Calculated properties

r²SCAN predicts that Bi1 Cu1 Li2 (space group F-43m, cubic) (remark: doubtful: two programs disagree under PBEsol) has a calculated band gap of 0.00 eV.
LDA predicts that Bi2 Ge2 S1 Te4 (space group R3m, rhombohedral) has a hole mass (harmonic mean over directions) of 0.525 m_e.